Computed values

LDA gives full-Heusler TiCo<sub>2</sub>Ge (110) (8.2 Å thick) a density of states within about 0.2 eV of the Fermi level of 0.864 states/eV per atom and a largest spin moment on one atom of 0.001 μB.